Computed values

| formula | symmetry | case | functional | remark | nearest-neighbor Se-As distance (charge state 0) [Å] | distance of the Se atom from the lattice site, charge 0 [Å] |
|---|---|---|---|---|---|---|
| alpha-As2Te3 | C2/m | Se on Te's site, on the 4i site with 3 As neighbours at a mean 2.80 Å | DD-RSH-CAM | this charge state isn't settled | 2.51 | 0.27 |